- ZrCoRuAl in F-43m: r2SCAN C11 319 GPa, C12 89.3 GPa, C44 104 GPa